First-principles data

formula, symmetry, system, theory, remark, result
HgCd4SeTe4, I-4m2, -, HISS, -, softest optical mode frequency at q = 0 (negative if unstable) 26.38 cm-1
VAu5, P2/m, +0.75% biaxial strain in the (001) plane, vdW-DF2, -, DOS within ~0.4 eV of EF 0.658 states/eV per atom; max. atomic spin moment ms 2.317 Bohr magnetons
InLuC3N6, R3c, -, DFT (PBEsol), -, directionally averaged hole effective mass (harmonic mean) 1.302 m0; Voigt–Reuss–Hill shear modulus 27.16 GPa; E_Hill 73.16 GPa; largest normal-mode wavenumber at the simulation cell's Brillouin-zone center 2230 cm-1; energy relative to the composition-weighted average of Lu2C3N6 and In2C3N6 in their R-3c forms 8.614 meV atom⁻¹; Poisson's ratio (Hill) 0.347
LaTeF, C2/m, -, HSE06 hybrid DFT, -, volume 28.7 A^3/atom
Ni4Mg3In5, P-43m, -, DFT (PBEsol), -, formation energy per atom -0.11 eV atom⁻¹
D022 vanadium trialuminide, -, "+1.6% uniaxial strain along [100], other dimensions held", r2SCAN meta-GGA, -, softest optical mode frequency at q = 0 (negative if unstable) 224.7 cm-1
GaSc2Y3N6, Cmmm, -, SG4, -, formation energy per atom -1.42 eV atom⁻¹
Li4HF3, Pm-3m, +1.5% shear strain between [110] and [001], r²SCAN+D4, -, calculated Eg^dir 7.915 eV
Ni2W, Immm, on the lattice of WPt2, PBEsol+SOC, -, DOS within ~0.2 eV of EF 0.829 states/eV per atom
CuPd2V, P4/mmm, -, SevenNet-l3i5 (machine-learned potential), without LO-TO splitting, maximum zone-center phonon frequency (no LO-TO splitting) 270 cm-1
PdO2F, C2221, -, TM, -, DOS within ~0.2 eV of EF 0.476 states/eV per atom
Au3Na2KSbAs, R3m, -, HSE06 hybrid DFT, -, a-axis lattice constant 5.924 Å; unit cell dimension c 20.44 Å; ρ_calc 6.999 g cm⁻³; mean nearest-neighbor separation 2.846 Å